HSE03 gives a 2D form of Cl2I2MnPb a calculated band-gap energy of 3.45 eV.
PBEsol gives SiH4 (silane) in Cmcm a calculated band-gap energy of 0.00 eV.
HSE06@PBE predicts that AlInO3 in R32 (+0.8% biaxial strain in the (11-20) plane) has a calculated band-gap energy of 4.09 eV.
HSE06 predicts that HfC in P63mc has a calculated band-gap energy of 0.00 eV.
HSE06@PBE predicts that Ga4N3P in Imm2 has a calculated band-gap energy of 1.05 eV.
PBEsol gives NbO10Ta3 in Pm (+1% biaxial strain in the (001) plane) a calculated band-gap energy of 2.11 eV.
r2SCAN gives Au2KRb in Fm-3m (at 2 GPa) a calculated band-gap energy of 0.00 eV.
HSE06 gives gamma-copper(I) iodide (at 2 GPa) a calculated band-gap energy of 2.78 eV. Measurements on CuI (γ, zincblende, F-43m) at ambient pressure find a band gap of 3.12 eV (direct).
PBE0@PBE predicts that La2N2S2Zr in P-6m2 has a calculated band-gap energy of 2.08 eV.
HSE06@PBE predicts that GeO8Si3 in C2/m (-0.8% biaxial strain in the (001) plane) has a calculated band-gap energy of 6.09 eV.
HSE06 gives CoMnO6Y2 in P-6m2 (remark: not the ground state) a calculated band-gap energy of 0.00 eV.
PBE predicts that MgO2Zn in P3m1 (-1.5% uniaxial strain along [1-100]) has a calculated band-gap energy of 1.69 eV. In experiments on Mg0.5Zn0.5O (alloy), the band gap is 4.5 eV (film).
HSE06@PBE predicts that ZnGeN2 (zinc germanium nitride) in R-3m (+1% biaxial strain in the (10-10) plane) has a calculated band-gap energy of 1.67 eV. As measured, unstrained ZnGeN2 (Pna21) has a band gap of 3.3 eV (approximate value).
r2SCAN gives F6InY in P4/mmm (+1.5% biaxial strain in the (110) plane) a calculated band-gap energy of 5.24 eV.
vdW-DF-C09 predicts that GeZnSn2O6 in R3 has a calculated band-gap energy of 1.88 eV.
rSCAN gives sodium sulfate-V (+1.5% biaxial strain in the (001) plane) a calculated band-gap energy of 5.85 eV.